zinc-blende gallium arsenide, C interstitial defect, charge +1, spin 1/2, about C2v symmetry, nucleus: As with 4 Ga at 2.43 to 2.46 Å, 5.55 Å from the atom with the most spin, mean of 4 alike | HSE06 hybrid DFT (remark: the isotropic part lacks core polarization; in a test radical the isotropic part was over 25% off the all-electron value) | principal ⁷⁵As hyperfine value (smallest in size) 13.5 MHz | principal ⁷⁵As hyperfine value (middle in size) 14.1 MHz | principal ⁷⁵As hyperfine value (largest in size) 26.5 MHz